Computed values

PuCl3 (P63/m), neutral Pu vacancy, 24-atom cell
functional: DFT (PBEsol)
total magnetization of the cell: 22 Bohr magnetons
maximum spin magnetic moment on a single atom: 4.308 Bohr magnetons

Mg3Y2 (P4/mmm), neutral Y vacancy (8-fold site), 40-atom cell
functional: WC
D(E) averaged from about 0.4 eV below to about 0.4 eV above E_F: 0.887 states/eV per atom